Calculated properties

| Compound | Space group | Case | Functional | Remark | Result |
|---|---|---|---|---|---|
| W2SSe3 | P3m1 | - | GW (G₀W₀@r2SCAN) | - | calculated largest energy gap near the Fermi level 1.135 eV; calculated occupied-unoccupied gap 1.135 eV |
| TiHf2Se6 | P-31m, No. 162 | nanosheet, 2 layers | rVV10 | - | E_vac − E_CBM 5.37 eV |
| Ca4Ru4BC3 | I4mm | - | r²SCAN | - | B0 60 GPa |
| Ga3Zn4CuLa2 | P-4m2, No. 115 | neutral H at an interstitial site, 30-atom cell | GGA-PBEsol | - | DOS near EF (about ±0.4 eV) 0.396 states/eV per atom |
| Cs2In2As2S | - | (110) film, about 12 Å thick (on the ordered crystal's own axes) | HSE06 | - | calculated band gap 1.74 eV |
| 2H-WTe2 | P6_3/mmc, No. 194 | Ni substituting for W, 1 in 8 | HSE06 | doubtful | net spin magnetization integrated over the cell 0.500 μB; largest atomic spin magnetic moment 0.589 μB |
| rock-salt ScSe | Fm-3m | (110) surface, 9.5 Å film | BEEF-vdW | - | DOS near EF (about ±0.2 eV) 0.838 states/eV per atom |
| TiMg(101) surface | P4/nmm, No. 129 | 8.2 Å film | LDA | - | calculated band gap 0.00 eV |
| Ta2W2O11 | R-3m | sheet, 2 layers | HISS | - | calculated band gap 5.16 eV |
| Au3SbBi2 | Cmcm, No. 63 | - | GGA-PBEsol | - | B0 94 GPa |
| ZnFe2Ba3O9 | P-3m1, No. 164 | Sr substituting for Ba (site 1 of 2), 1 in 6 | r²SCAN | - | DOS near EF (about ±0.4 eV) 0.256 states/eV per atom; spin polarisation of the electronic states near the Fermi level -29.07 %; net spin magnetization integrated over the cell 12.49 μB; largest atomic spin magnetic moment 2.692 μB |
| Mg2Ag2BiSb | Imma | - | GGA-PBEsol | - | average volume per atom 22.4 Å³/atom |